A Zn atom (neighbours O at 1.88 and 1.89 Å; H at 1.56 Å; nearest metal Zn at 2.93 Å; 1.56 Å from the defect) at an O vacancy with one H 2.5 Å away (charge 0; as H on metal; the missing O was bonded to 1 Ga and 2 Zn; the metals nearest to the vacant site are Ga at 1.7 Å, Zn at 1.8 Å, Zn at 2.2 Å, Ga at 3.5 Å and Zn at 3.6 Å) in reduced-density amorphous InGaZnO4 (ρ = 5.24 g cm⁻³) was studied in LAK on r²SCAN geometries (remark: not checked against measurements; a learned potential made the glass; the isotropic part lacks core polarization; this form is never the stable one in HSE06), where its isotropic ⁶⁷Zn hyperfine coupling constant equals -13.7 MHz, its ⁶⁷Zn hyperfine coupling Axx (smallest-magnitude principal value) equals -9.9 MHz, its ⁶⁷Zn hyperfine coupling Ayy (intermediate-magnitude principal value) equals -14.7 MHz and its largest-magnitude principal value of the ⁶⁷Zn hyperfine tensor equals -16.6 MHz.

A Zn atom (neighbours O at 1.96, 2.07 and 2.09 Å; H at 1.82 Å; nearest metal Zn at 2.66 Å; 1.48 Å from the defect) at an O vacancy holding one H (charge 0; as H on metal; the missing O was bonded to 4 Zn; nearest metals Zn at 1.5 Å, Zn at 1.6 Å, Zn at 1.8 Å, Zn at 2.4 Å and Zn at 3.5 Å) in amorphous oxide of Ga and Zn in the atomic ratio 1:2 was studied in HSE06 on r²SCAN geometries (remark: not checked against measurements; a learned potential made the glass; the isotropic part lacks core polarization; this form is never the stable one in HSE06), where its isotropic ⁶⁷Zn hyperfine coupling constant equals 83.3 MHz, its ⁶⁷Zn hyperfine coupling Axx (smallest-magnitude principal value) equals 72.2 MHz, its ⁶⁷Zn hyperfine coupling Ayy (intermediate-magnitude principal value) equals 78.7 MHz and its largest-magnitude principal value of the ⁶⁷Zn hyperfine tensor equals 99.0 MHz.